Calculated properties

Q: What does LAK on r2SCAN geometries give for 4H-SiC (P63mc) with As on 2.78% of the Si sites (1.3×10²¹ cm⁻³) (periodic array of neutral dopants, site beside 4 C (quasi-cubic), at the undoped r2SCAN lattice, site symmetry 3m, no spin-orbit coupling) (remark: the same calculation in HSE06 missed its lab check; another form is close in energy, and other methods may prefer it)?
A: The calculated change in E_g on adding as many electrons to the undoped host in jellium is -0.034 eV, the m*_e,opt of the undoped host at matched carrier density with jellium compensation is 0.454 mₑ and the unscreened ħω_p (undoped host, same electron count, jellium background) is 2.02 eV.

Q: What does PBE0-D3(BJ)//ωB97X-D3(BJ) give for the polar dissociation of an isolated As(O)H molecule to AsO⁺ and H⁻ by electron impact (remark: not checked against measurements)?
A: The 0 K thermochemical limit for the reaction is 10.32 eV.

Q: What does HSE06 on r2SCAN geometries give for an In atom (bonded to 5 O; 3.05 Å from the defect) at interstitial H (charge -1; as H on metal; nearest metals In at 1.8 Å, Ga at 3.0 Å, Ga at 3.0 Å, In at 3.0 Å and Zn at 3.1 Å) in amorphous InGaZnO4 of low density (4.75 g/cm³) (remark: such values missed their lab check, which had only other elements; a learned potential made the glass; usually not the lowest form at this charge)?
A: The nuclear quadrupole interaction constant C_Q(¹¹⁵In) is 317 MHz.

Task: estimate the optB88-vdW//r2SCAN+rVV10 result for the reaction HfCl4 → HfCl3* + Cl* at a full inhibitor layer of methanethiol (bound by MeSH → CH3S* + ½ H2; 6.3 per nm²) on bare Ru(0001) slab (slab cell with a surface area of 1.57 nm²) (remark: not checked against measurements).
Answer: reaction energy with the products still adsorbed, referenced to the separated reactants -0.56 eV

Task: estimate the ωB97M-V//ωB97X-D3(BJ) result for cleavage of the ClF–F bond in gas-phase ClF2 (remark: not checked against measurements).
Answer: BDE at 0 K 0.74 eV

Q: What does DFT-HSE06 give for P on O's site in wurtzite ZnO [P63mc] (charge 0, spin 1/2, about C1 symmetry, nucleus: O with 4 Zn at 1.96 to 1.98 Å, 3.3 Å from the atom with the most spin)?
A: The ¹⁷O isotropic hyperfine coupling constant is -11.0 MHz, the oxygen-17 anisotropic hyperfine constant b, defined by A∥ = a + 2b is -4.83 MHz, the ¹⁷O C_Q is -0.77 MHz, the nuclear quadrupole coupling asymmetry η is 0.51, the integrated spin magnetization in the atom's Voronoi volume is 0.028 electrons and the s contribution to the site's PAW-sphere spin magnetisation is 0.001 electrons.

Q: What does r2SCAN+rVV10//rev-vdW-DF2 give for the reaction N2H4* → NH2NH* + H* on Hf/N-terminated HfN(100) (remark: not checked against measurements; the program warned about an electronic state)?
A: The ΔE_r (each adsorbed species calculated separately) is -1.02 eV.

Task: estimate the DFT-PBEsol result for amorphous-phase Rh80B20 (rapidly cooled from the liquid state) (remark: a learned potential made the glass).
Answer: characteristic distance from B to its nearest B neighbour 3.13 Å, typical nearest-neighbour distance from B to Rh 2.08 Å and characteristic distance from Rh to its nearest Rh neighbour 2.58 Å

Q: What does harmonic transition-state theory on rev-vdW-DF2 give for the reaction CH2C* → CH2* + C* on Si-terminated hexagonal MoSi2(10-11) (remark: this method missed its lab check on barriers; no saddle was found on the path)?
A: The log10 k_f(200 °C) in s⁻¹ is -2.9, the log10 k_f(300 °C) in s⁻¹ is 0.0, the log10 k_f(400 °C) in s⁻¹ is 2.1 and the log10 of the reverse rate coefficient in s⁻¹ per surface site at 300 °C, for unit coverages of the reacting species is 0.0.

Task: estimate the optB88-vdW//rev-vdW-DF2 result for Ni/Si-terminated NiSi(111) with adsorbed SiH2F (remark: the same calculation in rev-vdW-DF2 missed its lab check).
Answer: formation energy relative to HF(g), SiH4(g) and H2(g) -2.05 eV

Task: estimate the PBEsol on HSE06 geometries result for the O vacancy next to a C substitutional on Al (V_O–C_Al) in α-Al2O3 (charge 0, spin 1/2, about C1 symmetry, nucleus: Al with 5 O at 1.85 to 2.00 Å and 1 C at 2.23 Å, 2.23 Å from the atom with the most spin) (remark: this charge is never the stable one; the isotropic part lacks core polarization).
Answer: ²⁷Al isotropic hyperfine coupling constant 87.9 MHz and axial hyperfine coupling constant b of ²⁷Al with A∥ = a + 2b 7.31 MHz

Q: What does DFT-r2SCAN give for one Ca atom incorporated in the a-SiC:H network with 42% H (defect charge 0, energetically preferred site of each cell, arithmetic mean over cells) (remark: the glass is a bond-switching model)?
A: The total magnetisation is 0 Bohr magnetons.

Q: What does DFT-r2SCAN give for V_O–2F complex near the interface of a-Al2O3 on a-In3GaZn2O8 (0.4 Å into the a-Al2O3 from interface 2) (remark: one site in one model; a nearby site is lower; a lower state of another sort isn't counted; includes a wider rearrangement of the stack; a lower structure may be missing; not checked against measurements)?
A: The ΔE of the passivation reaction with F2 molecules as reference, E_F = midgap of a-In3GaZn2O8 (ΔE < 0 exothermic) is -6.85 eV and the passivation reaction energy (negative if exothermic) from 2 HF, releasing H2, Fermi level at mid-gap of amorphous In3GaZn2O8 is -1.22 eV.

Q: What does r2SCAN+rVV10 give for single Rh atom on unsupported 1H-phase MoSe2 monolayer with a Mo vacancy and three of the Se atoms bonded to it also missing, cut from the upper face (at the highest point of the minimum-energy path through the sheet)?
A: The z coordinate relative to the sheet's mid-plane is -0.14 Å, the Bader charge of Rh is -0.17 e, the μ_Rh (Hirshfeld) is 0.04 Bohr magnetons, the total magnetisation is 1 Bohr magnetons, the nearest-neighbor Rh–Se distance is 2.28 Å and the nearest-neighbor Rh–Mo distance is 2.63 Å.

Q: What does DFT-HSE06 give for Na on Hf's site in monoclinic HfO2 [P21/c] (net spin 0 μB at charge -1 and 1 μB at charge -2) (remark: one charge is never the lowest (negative U))?
A: The ΔQ in the one-dimensional configuration coordinate diagram (-1/-2) is 7.09 amu^½ Å and the maximum displacement of any atom between the q = -1 and q = -2 geometries is 1.52 Å.

Q: What does B2GP-PLYP-D3(BJ)//ωB97X-D3(BJ) give for the Rh(SiH3)⁺ (isomerized) + CO + 2e⁻ channel in electron-impact ionization of gas-phase Rh(SiH3)(CO) (remark: not checked against measurements)?
A: The 0 K thermochemical limit for the reaction is 9.79 eV.

Q: What does harmonic transition-state theory on rev-vdW-DF2 give for Ir(CH2CHCH2)(CO)2(ads) → Ir(CO)2(ads) + CH2CHCH2(ads) on mixed-terminated (Al/Ir) IrAl(110) (remark: this method missed its lab check on barriers)?
A: The log10 k_f(200 °C) in s⁻¹ is 4.3, the log10 k_f(300 °C) in s⁻¹ is 5.9, the log10 k_f(400 °C) in s⁻¹ is 7.1 and the log10 of the reverse rate coefficient in s⁻¹ per surface site at 300 °C, for unit coverages of the reacting species is 4.1.

Q: What does HSE06 on r2SCAN geometries give for an O atom (bonded to 3 Ga; 2.73 Å from the defect) at an O vacancy holding two H (charge 0; as two H on metals; the missing O was bonded to 1 Ga and 3 Zn; nearest metals Zn at 2.0 Å, Zn at 2.1 Å, Ga at 2.6 Å, Zn at 2.8 Å and Zn at 3.3 Å) in amorphous In-Ga-Zn-O (In:Ga:Zn = 1:3:6) (remark: such values missed their lab check; a learned potential made the glass)?
A: The C_Q (e²qQ/h) of ¹⁷O is 5.26 MHz.

Task: estimate the RPBE//r2SCAN+rVV10 result for the reaction OH(surface) + HF(g) → F(surface) + H2O(g) on GaN(0001), with OH on three in four of the top Ga atoms and H2O on the rest, after replacing 5.7 OH per nm² by F (1.05 nm² cell) (remark: not checked against measurements; the polar slab has an unscreened field; the starting surface has a lower form).
Answer: integral reaction energy at this coverage, averaged from zero coverage -0.37 eV and mean reaction energy between 2.9 nm⁻² and this coverage -0.31 eV

Q: What does r2SCAN+rVV10 give for t-phase Hf0.5Zr0.5O2 (space group P42/nmc) with 6.25 cation% Ce (+2% biaxial strain relative to the polar phase's (111) plane, lowest-energy orientation for this phase, one Hf15Zr15Ce2O64 SQS cell) (remark: this method missed its lab check; the tetragonal cell is distorted, and is tetragonal only on average)?
A: The energy relative to the polar orthorhombic Pca2_1 film is 20.7 meV per formula unit.

Task: estimate the DFT-HSE06 result for an interstitial H atom next to a P substitutional on Si (H_i–P_Si) in α-quartz SiO2 [P3221] (charge -1, spin 1/2, about C1 symmetry, nucleus: O with 1 Si at 1.59 Å and 1 P at 1.73 Å, 1.73 Å from the atom with the most spin) (remark: this charge is never the stable one).
Answer: spin-up minus spin-down p occupation in the atom's PAW sphere 0.065 electrons

Q: What does HSE06 on r2SCAN geometries give for an O atom (bonded to 3 Ga and 1 Zn; 2.87 Å from the defect) at an O vacancy (charge 0; the missing O was bonded to 1 In, 1 Ga and 1 Zn; nearest metals Ga at 1.4 Å, Zn at 1.6 Å, In at 2.4 Å, Ga at 3.1 Å and In at 3.4 Å) in amorphous In-Ga-Zn-O (In:Ga:Zn = 1:3:2) (remark: such values missed their lab check; a learned potential made the glass)?
A: The C_Q (e²qQ/h) of ¹⁷O is 3.85 MHz.

Q: What does r2SCAN+rVV10 give for one Ni atom on free-standing monolayer 1H-MoTe2 with two Te vacancies, one in each face and as close as they can be (remark: this method missed its lab check)?
A: The binding strength at the deepest site, measured from the isolated atom (positive if bound) is 3.82 eV, the relative energy of the permeation transition state (reference: isolated atom) is -3.21 eV, the ΔE at the most stable site vs. bulk Ni is 1.02 eV and the energy at the through-sheet saddle point with respect to bulk nickel is 1.64 eV.

Q: What does HSE06 on r2SCAN geometries give for heavily doped SiGe (F-43m) with 3.7% substitution of Ge by In ([In] = 8.7×10²⁰ cm⁻³) (atomically ordered alloy, neutral dopants on a regular lattice, r2SCAN cell of the dopant-free crystal, SOC off) (remark: not checked against measurements)?
A: The Fermi level position below the valence band maximum of the undoped host at the same hole concentration with a jellium background is 0.334 eV.

Q: What does HISS give for a Te substitutional on O (Te_O) in beta-Ga2O3 (3-fold Ga-coordinated O site, mean distance 1.91 Å, total magnetic moment 1 μB for q = +5 and 0 μB for q = +4) (remark: it has rearranged away from the named sites; one charge is never the lowest (negative U); the same atoms are lower as another defect; an unsure charge correction; the host also self-traps holes; such barriers missed their lab check, and real ones can be far lower)?
A: The classical hole-capture energy barrier from the crossing of the configuration-coordinate curves, initial charge +4 is 0.00 eV and the hole capture barrier from Marcus theory (initial charge state +4) is 0.00 eV.

Q: What does scalar-relativistic ωB97M-V give for an isolated pair of neutral N and Sn atoms (lowest electronic state found, relative to the separate atoms) (remark: not checked against measurements)?
A: The V(r = 0.15 Å) is 11428.3 eV, the V(r = 0.2 Å) is 6652.3 eV, the V(r = 0.25 Å) is 4128.9 eV, the V(r = 0.3 Å) is 2705.2 eV, the V(r = 0.35 Å) is 1868.1 eV and the V(r = 0.4 Å) is 1346.1 eV.

Task: estimate the DFT-HSE06 result for a C substitutional on Cd (C_Cd) in greenockite (CdS).
Answer: PL FWHM (300 K, electron capture, initial charge +2) 0.38 eV

Task: estimate the rev-vdW-DF2//r2SCAN+rVV10 result for the reaction MoO2(acac)2 → MoO2(acac)* + acac* (MoO2(acac)2 = bis(acetylacetonato)dioxomolybdenum) on W native oxide, modeled as a-WO3 with 4.1 OH/nm² (slab cell with a surface area of 1.46 nm²) (remark: not checked against measurements; one patch of a glass that a learned potential made).
Answer: reaction energy with the products still adsorbed, referenced to the separated reactants -1.73 eV

Task: estimate the PBEsol ΔSCF on r2SCAN+rVV10 geometries result for a Hf atom (in Cl3Hf; bonded to 3 Cl, and to 3 O of the surface) of the adsorbed product of the step HfCl4 → HfCl3* + Cl* on clean (110) face of SnO2 in the rutile structure (surface coverage 0.78 nm⁻²) (remark: its lab check passed, but had no case like this; its calibration, in a metal, may not carry over; the product may have lower forms; less sure for a transition metal in a compound).
Answer: E_B(Hf 4f7/2) (adsorbate-free surface E_vac = 0, calibrated to one experimental line) 22.99 eV

Q: What does HSE06 + one-dimensional multiphonon theory give for a S substitutional on O (S_O) in monoclinic ZrO2 (3-fold Zr-coordinated O site, mean distance 2.09 Å, total magnetic moment 0 μB for q = +4 and 1 μB for q = +3) (remark: it has rearranged away from the named sites; one charge is never the lowest (negative U); one vibration describes it poorly; the host also self-traps holes; the repulsion is overstated; depends on where the coupling is taken; such values missed their lab check badly, and real capture can be far faster)?
A: The hole capture cross section by direct multiphonon emission at room temperature for the defect in charge state +3 is 3.3e-22 cm², the hole capture cross section by direct multiphonon emission at 150 K for the defect in charge state +3 is 3.2e-24 cm², the hole capture cross section by direct multiphonon emission at 450 K for the defect in charge state +3 is 2.9e-21 cm², the hole capture coefficient C_p at room temperature by direct multiphonon capture, initial charge state +3 is 2.1e-15 cm³/s and the thermal activation energy of σ_p near 300 K, hole capture by the defect in charge state +3 is 0.15 eV.

Q: What does DFT-r2SCAN give for Li interstitial at the (111) coherent twin boundary in BN [F-43m] (twinned by rotation, not reflection, net charge +1)?
A: The net atomic charge of Li from Bader analysis, lowest-energy site in the fault is 0.83 e, the nearest-neighbor distance of Li at the most stable fault site is 1.711 Å, the QTAIM charge of Li at a site remote from the fault is 0.81 e and the d_NN(Li) far from the fault is 1.617 Å.

Task: estimate the DFT-PBEsol result for Mo3B2 [P4/mbm] (remark: not checked against measurements).
Answer: squared Drude plasma frequency (ħω_p)² along a 36.4 eV² and (ħω_p,c)² 23.8 eV²